First-principles data

When Sc6Au5Zn (Cmmm) is calculated with DFT (r2SCAN), the imaginary part of the dielectric constant due to interband transitions at 3 eV is 8.6 and the imaginary part of the dielectric constant due to interband transitions at 5 eV is 7.7.
We ran DFT (r2SCAN) on Ru2AlB2 (I4/mmm) and found that its imaginary part of the dielectric constant due to interband transitions at 3 eV is 13 and its imaginary part of the dielectric constant due to interband transitions at 5 eV is 12.
When V4W5 (C2/m) is calculated with DFT (r2SCAN), the imaginary part of the dielectric constant due to interband transitions at 3 eV is 21 and the imaginary part of the dielectric constant due to interband transitions at 5 eV is 21.
We ran DFT (r2SCAN) on Ti4TaB6 (Cmmm) and found that its imaginary part of the dielectric constant due to interband transitions at 0.5 eV is 43, its imaginary part of the dielectric constant due to interband transitions at 0.75 eV is 30, its imaginary part of the dielectric constant due to interband transitions at 1 eV is 26, its imaginary part of the dielectric constant due to interband transitions at 1.25 eV is 23, its imaginary part of the dielectric constant due to interband transitions at 1.5 eV is 23 and its imaginary part of the dielectric constant due to interband transitions at 2 eV is 20.
We ran DFT (r2SCAN) on Pd15CuBi4 (P4/mmm) and found that its imaginary part of the dielectric constant due to interband transitions at 3 eV is 12 and its imaginary part of the dielectric constant due to interband transitions at 5 eV is 6.8.
When Y4As3Te (Pmmm) is calculated with r2SCAN+rVV10, the imaginary part of the dielectric constant due to interband transitions at 3 eV is 9.7 and the imaginary part of the dielectric constant due to interband transitions at 5 eV is 9.9.
We ran DFT (r2SCAN) on TaNbNiP (P21/m) and found that its imaginary part of the dielectric constant due to interband transitions at 3 eV is 18 and its imaginary part of the dielectric constant due to interband transitions at 5 eV is 12.
We ran DFT (r2SCAN) on Zr2Pd (I4/mcm) and found that its imaginary part of the dielectric constant due to interband transitions at 3 eV is 12 and its imaginary part of the dielectric constant due to interband transitions at 5 eV is 8.6.
We ran DFT (r2SCAN) on Sc2WC2 (C2/c) and found that its imaginary part of the dielectric constant due to interband transitions at 3 eV is 10 and its imaginary part of the dielectric constant due to interband transitions at 5 eV is 8.8.
When Nb2Rh3Ir3 (Pmmm) is calculated with DFT (r2SCAN), the imaginary part of the dielectric constant due to interband transitions at 0.5 eV is 20, the imaginary part of the dielectric constant due to interband transitions at 0.75 eV is 24, the imaginary part of the dielectric constant due to interband transitions at 1 eV is 38, the imaginary part of the dielectric constant due to interband transitions at 1.25 eV is 42, the imaginary part of the dielectric constant due to interband transitions at 1.5 eV is 32 and the imaginary part of the dielectric constant due to interband transitions at 2 eV is 49.
When Zr3PdPt2Zn2Al (Amm2) is calculated with DFT (r2SCAN), the imaginary part of the dielectric constant due to interband transitions at 0.5 eV is 63, the imaginary part of the dielectric constant due to interband transitions at 0.75 eV is 39, the imaginary part of the dielectric constant due to interband transitions at 1 eV is 21, the imaginary part of the dielectric constant due to interband transitions at 1.25 eV is 21, the imaginary part of the dielectric constant due to interband transitions at 1.5 eV is 22 and the imaginary part of the dielectric constant due to interband transitions at 2 eV is 29.
We ran DFT (r2SCAN) on BaSrAuZn (F-43m) and found that its imaginary part of the dielectric constant due to interband transitions at 3 eV is 2.8 and its imaginary part of the dielectric constant due to interband transitions at 5 eV is 4.0.